Q: What does PBEsol give for La4Ti3O12 (R-3) (+0.75% biaxial strain in the (0001) plane)?
A: The energy relative to the unstrained cell is 1.434 meV/atom and the mean in-plane stress, positive in tension is 2.525 GPa.

Task: estimate the rVV10 result for m-gallium(II) telluride (+4.5% uniaxial strain along [010], other dimensions held).
Answer: energy relative to the unstrained cell 12.25 meV/atom and uniaxial stress, positive in tension 2.634 GPa

Task: estimate the Tersoff (force field) result for SiGe (P3m1) (+3% biaxial strain in the (0001) plane).
Answer: energy relative to the unstrained cell 22.74 meV/atom and mean in-plane stress, positive in tension 5.444 GPa

Task: estimate the PBEsol result for KGaSe₂ (C2/c) (+2.4% biaxial strain in the (001) plane, other dimensions held).
Answer: energy relative to the unstrained cell 2.902 meV/atom and mean in-plane stress, positive in tension 0.615 GPa

Q: What does r²SCAN give for LaHfNbO₆ (P3̄1c) (+0.5% biaxial strain in the (0001) plane)?
A: The energy relative to the unstrained cell is 0.668 meV/atom and the mean in-plane stress, positive in tension is 1.491 GPa.

Q: What does PET-OMAD-S (machine-learned potential) give for Sc₃Sb₂Se (Immm) (-3.6% uniaxial strain along [100], other dimensions held)?
A: The energy relative to the unstrained cell is 12.64 meV/atom and the uniaxial stress, positive in tension is -5.052 GPa.

Q: What does WC give for Mg₃ZnTe₄ (P4̄3m) (+1.5% biaxial strain in the (111) plane)?
A: The energy relative to the unstrained cell is 3.044 meV/atom and the mean in-plane stress, positive in tension is 1.005 GPa.

Q: What does GFN1-xTB (tight binding) give for Ga3AlPAs3 (Pmm2) (-1.5% uniaxial strain along [010])?
A: The energy relative to the unstrained cell is 1.475 meV/atom and the uniaxial stress, positive in tension is -1.388 GPa.